Calculated properties

Task: estimate the r²SCAN result for SnZn2Ca2 (space group Cmmm, No. 65).
Answer: DOS at E_F 0.38 per eV per atom

Task: estimate the r²SCAN result for Pd4IrY5 (space group P4/mmm, No. 123).
Answer: n(Y 4d) per atom summed over filled states 2.0, occupied Y 4d band centre relative to E_F -2.59 eV, n(Ir 5d) per atom summed over filled states 8.0, occupied Ir 5d band centre relative to E_F -2.57 eV, n(Pd 4d) per atom summed over filled states 9.3 and occupied Pd 4d band centre relative to E_F -3.45 eV

Task: estimate the r²SCAN result for AuCoSc4 (space group C2/c, No. 15).
Answer: volume 20.3 Å³/atom

Q: What does r2SCAN+rVV10 shifted to the HSE06 gap give for ThCs2Br5Cl (space group I4mm, No. 107)?
A: The refractive index in the long-wavelength limit is 1.80, the electronic part of the relative permittivity (ε_el) is 3.23, the 589 nm refractive index is 1.83, the long-wavelength birefringence is 0.013, the birefringence value (Δn) at λ = 589 nm is 0.015 and the Abbe number is 32.

Task: estimate the r²SCAN result for Hf3N2 (space group R-3c, No. 167).
Answer: DOS at E_F with SOC 0.30 per eV per atom and cohesion energy calculated with SO coupling 7.08 eV per atom

Q: What does HSE06 give for AuFeO4 (space group I4_1md, No. 109)?
A: The calculated direct gap E_g^dir is 1.87 eV and the calculated E_g^SOC is 1.63 eV.

Task: estimate the r²SCAN result for CrSmGe3 (space group P6_3/mmc, No. 194).
Answer: DOS at E_F 0.23 per eV per atom

Q: What does HSE06 give for CdKSbBr6 (space group P312, No. 149)?
A: The calculated electronic band gap is 3.65 eV.

Q: What does r²SCAN give for TaTi2B6 (space group P6/mmm, No. 191)?
A: The average interband dielectric loss factor ε″ over the 800–2500 nm band is 19.

Q: What does r²SCAN give for Al2Ir2NiCrV2 (space group P-4m2, No. 115)?
A: The intraband plasma frequency is 3.11 eV, the RMS Fermi velocity is 3.10 ×10⁵ m/s, the figure of merit ρ_0λ is 16.8 ×10⁻¹⁶ Ω m², the smallest intraband plasma frequency is 2.89 eV, the largest intraband plasma frequency is 3.51 eV and the ρ_0λ along the best axis is 14.1 ×10⁻¹⁶ Ω m².

Q: What does r²SCAN give for ZnCuSe2 (space group P3m1, No. 156)?
A: The formation energy is -0.48 eV per atom.

Task: estimate the r2SCAN+SOC result for K4AgF5 (space group I4/m).
Answer: spin-orbit-induced spin splitting in the valence band 0.00 meV, valence-band spin-splitting coefficient α 0.00 eV Å, energy separation of the spin-split conduction bands 0.00 meV and spin-splitting parameter α of the conduction band 0.00 eV Å